DFT results

Task: estimate the PBEsol result for HgMnTe2 in Cm (on the lattice of CdMnTe2).
Answer: magnetic moment 0.00 μB/atom

Task: estimate the PBE0 result for MnPbSr₂O₆ in P-3m1, no. 164 (remark: not the ground state).
Answer: magnetic moment 0.30 μB/atom

Task: estimate the r2SCAN result for GaPbMn₆C₂ in P4/mmm, no. 123.
Answer: magnetic moment 1.82 μB/atom

Q: What does PBEsol give for FeB2 in P6/mmm (-1.2% uniaxial strain along [0001])?
A: The magnetic moment is 0.20 μB/atom.

Task: estimate the PBE+U result for Fe₂Pb₃Si₄O₁₄ in P321, no. 150.
Answer: magnetic moment 0.00 μB/atom

Task: estimate the PBEsol result for CrNb₂Hf₂N₅ in I4/mmm, no. 139 (biaxial ε∥ = -2.4%, (001) plane).
Answer: magnetic moment 0.24 μB/atom

Task: estimate the HSE06 result for LuGdO₃ in P3m1, no. 156 (at the lattice parameters of LaLuO₃).
Answer: magnetic moment 1.40 μB/atom

Task: estimate the PBE+D3(BJ) result for NbW₂VS₈ in P3m1, no. 156 ((0001) biaxial strain, ε∥ = +2.25%, ε⊥ = 0).
Answer: magnetic moment 0.08 μB/atom